We ran rev-vdW-DF2 on MoCl<sub>3</sub>(ads) → MoCl<sub>2</sub>(ads) + Cl(ads) on the Mo(111) surface (remark: this method puts whole depositions too far uphill) and found that its reaction energy at infinite separation of the adsorbed species is -0.18 eV. When cyclo[C(CHCH<sub>3</sub>)CHCH(O)CHCH]_ad + O_ad → cyclo[C(CCH<sub>3</sub>)CHCH(O)CHCH]_ad + OH_ad on the (10-11) surface of Ru is calculated with rev-vdW-DF2 (remark: not checked against measurements), the reaction energy at infinite separation of the adsorbed species is 0.36 eV. When the surface reaction CH<sub>3</sub>CH<sub>2</sub>OH(ads) + O(ads) → CH<sub>3</sub>CH<sub>2</sub>O(ads) + OH(ads) on W(110) is calculated with r²SCAN+rVV10//rev-vdW-DF2 (remark: not checked against measurements), the reaction energy at infinite separation of the adsorbed species is -0.31 eV.